Ru(0001)-p(2×2)-O (θ = 1/4, hcp sites), C atom (bonded to 3 H and C) of intact adsorbed Si(nPr)Cl3, coverage 0.99 per nm² by r²SCAN on r²SCAN+rVV10 geometries (remark: at best metastable, as a reacted form is lower) => Bader charge of C (ground state) -0.04 e, Bader charge of C (with the core hole, counting its charge) -1.11 e, adsorbate's gain of Bader electrons with the core hole (which overstates the charge transfer) 0.34
InGaZnO4 (amorphous, low density, 4.75 g/cm³), O atom (bonded to 1 Ga and 2 Zn; 2.66 Å from the defect) at an O vacancy holding one H (charge +1; as H on metal; the missing O was bonded to 1 In and 3 Zn; nearest metals Zn at 1.9 Å, In at 1.9 Å, Zn at 2.0 Å, Zn at 3.1 Å and Zn at 3.2 Å) by r2SCAN (remark: such values missed their lab check; a learned potential made the glass) => quadrupole coupling C_Q of ¹⁷O 5.34 MHz, field-gradient asymmetry η 0.47
gaseous GeF2Br2⁺, doublet, cation of: dibromodifluorogermane by ωB97X-D3(BJ) => Ge-F distance (center to ligand) 1.678 Å, Ge-Br distance (center to ligand) 2.288 Å, Br-Ge-Br angle 81 degrees, Br-Ge-F angle 115 degrees, F-Ge-F angle 113 degrees
Cu3Al (Pmmn), Cu vacancy, the 4e Cu site, with the a axis shorter than b by r2SCAN => relaxation volume (192-site supercell) -3.4 Å³, distance from the vacant site to the nearest Al atom 2.51 Å